Computed values

[r²SCAN] amorphous InGaZnO4 (cooled at 3 K/ps), O atom (bonded to 2 In and 2 Zn; 3.19 Å from the defect) at an O vacancy (charge 0; the missing O was bonded to 2 In, 1 Ga and 1 Zn; nearest metals Ga at 1.5 Å, Zn at 1.8 Å, In at 2.0 Å, In at 2.5 Å and Zn at 3.3 Å) (remark: such values missed their lab check; a learned potential made the glass): ¹⁷O quadrupolar coupling constant C_Q = -1.72 MHz, quadrupolar asymmetry = 0.65